- clean Si-Co-Si trilayer-terminated CoSi2(111), surface Co atom (bonded to 7 Si, and to Si of the adsorbate; 0.5 Å below the adsorbate-free surface's top heavy atom) beside intact adsorbed SiH3, coverage 0.91 per nm²: r2SCAN on r2SCAN+rVV10 geometries Co Bader charge (ground state) -1.20 e, Bader charge on core-ionised Co, counting the hole's positive charge -0.87 e
- NbSi2 in P6222, #180, cobalt interstitial defect (Co_i): r2SCAN meta-GGA QTAIM atomic charge q(Co) -1.83 e, local magnetic moment on Co 0 Bohr magnetons, Ω_rel 12.5 Å^3, nearest Co–Si separation 2.10 angstrom, nearest Co–Nb separation 2.68 angstrom